First-principles data

Cs3Ag2Cl3IBr (I-4m2) by r²SCAN => atomic volume 39 Å^3/atom
SnIn₂Br₂I₂ (C2/m) by GGA-PBEsol => atomic volume 36 Å^3/atom
Ti5Ru6As (Immm) by MACE-MPA-0 (machine-learned potential) => atomic volume 14 Å^3/atom
Pd₃Pt₅ (P4/mmm) by EAM (force field) => atomic volume 15 Å^3/atom
RhIr₂ (P3̄m1) by vdW-DF => atomic volume 15 Å^3/atom
ZnMgGeO₄ (Imma) by GGA-PBEsol => atomic volume 10 Å^3/atom
FeMoBaP₂ (I4̄m2) by SevenNet-l3i5 (machine-learned potential) => atomic volume 20 Å^3/atom
La₄SbSeS₂ (Pmmm) by PET-MAD-S 1.6 (machine-learned potential) => atomic volume 29 Å^3/atom